3C-silicon carbide (space group #216), tin substitutional on carbon (Sn_{C}), neutral point defects, number density 1·10²⁰ cm⁻³ by r²SCAN + T-matrix and Boltzmann transport (remark: this method missed its lab check) -> avg. phonon-defect relaxation rate 1/τ_def (f = 2 THz) 1.8 ns⁻¹, avg. phonon-defect relaxation rate 1/τ_def (f = 3 THz) 27 ns⁻¹, avg. phonon-defect relaxation rate 1/τ_def (f = 4 THz) 760 ns⁻¹, avg. phonon-defect relaxation rate 1/τ_def (f = 6 THz) 72 ns⁻¹, avg. phonon-defect relaxation rate 1/τ_def (f = 8 THz) 130 ns⁻¹, avg. phonon-defect relaxation rate 1/τ_def (f = 12 THz) 120 ns⁻¹
cubic diamond (carbon), substitutional scandium atom (Sc_{C}), N_defect = 1e20 cm^-3, charge state -1, free-carrier scattering omitted by r²SCAN + T-matrix and Boltzmann transport (remark: this method missed its lab check on dopants that give free carriers) -> avg. phonon-defect relaxation rate 1/τ_def (f = 4 THz) 35 ns⁻¹, avg. phonon-defect relaxation rate 1/τ_def (f = 6 THz) 88 ns⁻¹, avg. phonon-defect relaxation rate 1/τ_def (f = 8 THz) 40 ns⁻¹, avg. phonon-defect relaxation rate 1/τ_def (f = 12 THz) 89 ns⁻¹, avg. phonon-defect relaxation rate 1/τ_def (f = 16 THz) 190 ns⁻¹, avg. phonon-defect relaxation rate 1/τ_def (f = 24 THz) 130 ns⁻¹